Calculated properties

With DFT (LDA), we obtain for ordered Cd₀.₇₅Hg₀.₂₅S (P-43m) (remark: doubtful: it includes the strain energy of another functional's geometry) an energy of mixing from HgS and CdS in the F-43m structure of 2.566 meV/atom.